First-principles data

RPBE ΔSCF on r2SCAN+rVV10 geometries gives a surface Ir atom (bonded to 9 Ir, and to N of the adsorbate; 1.1 Å below the adsorbate-free surface's top heavy atom) beside reacted SiH3(NMe2) (split into C2H7NSi (on Ir and O), H (on Ir) and OH (with O from the slab, with no bond to the surface)) on Ir(111), with a quarter layer of O in fcc hollows (2×2) (coverage 0.98 per nm²) (remark: its lab check passed, but had no case like this; other products may be lower) a core-level Ir 4f7/2 binding energy (from the Fermi level, calibrated to one measured line) of 60.75 eV and a core-level Ir 4f7/2 binding-energy shift (relative to the substrate's own line) of -0.05 eV.